Computed values

With PBEsol, we obtain for Al3CuPd2 [P-3m1] a density of states N(E) averaged over approximately E_F ± 0.2 eV of 0.212 states/eV per atom.
Calculations on a neutral Ti monovacancy (13-fold site) in Ga2CoTi6 [P-62m] (pure-element reservoirs, 27-atom supercell) with PBEsol yield a formation energy of 2.6 eV.